Simulation summary

[r2SCAN] amorphous InGaZnO4, Ga atom (neighbours O at 1.81, 1.86 and 1.88 Å; H at 1.58 Å; nearest metal Ga at 3.17 Å; 1.58 Å from the defect) at an O vacancy holding one H (charge +1; as H on metal; the missing O was bonded to 1 In, 1 Ga and 1 Zn; nearest metals Ga at 1.8 Å, Zn at 2.1 Å, In at 2.4 Å, Zn at 3.0 Å and Ga at 3.5 Å) (remark: not checked against measurements; a learned potential made the glass; includes a lasting rearrangement of the glass; without the cell's charged background, about 0.2 eV higher per unit of positive charge; with the core hole its sign may differ): initial-state ΔBE(Ga 1s) vs. the Ga mean in the defect-free film = 0.46 eV, initial-state chemical shift of the Ga 1s XPS binding energy from the same atom's defect-free value = 0.37 eV